First-principles data

Compound, Case, Method, Remark, Lattice constant along the armchair axis [Å], Lattice constant along the zigzag axis [Å], Thickness between its outer atomic planes [Å], Polar displacement of the metals along the armchair axis [Å], In-plane 2D polarization [pC/m], Electrostatic potential step (vacuum above minus below) [V]
"2D PbSnSSe sheet with the SnS prototype structure, Sn and S on the upper face and Pb and Se on the lower face", energy-minimized from a polar starting model, r²SCAN, not checked against measurements, 4.483, 4.173, 2.91, 0.366, 267, -0.704